Cs2LiVF6 in C2/m / r2SCAN + SOC / V orbital magnetic moment (spin quantization axis along [−0.01 0 1]): -0.040 μB